Simulation summary

* InGaZnO4 (amorphous, low density, 5.24 g/cm³), Ga atom (bonded to 5 O at 1.88 to 1.96 Å), defect-free quenched configuration #2: LAK on r2SCAN geometries (remark: such values missed their lab check; a learned potential made the glass) C_Q(⁷¹Ga) 13.8 MHz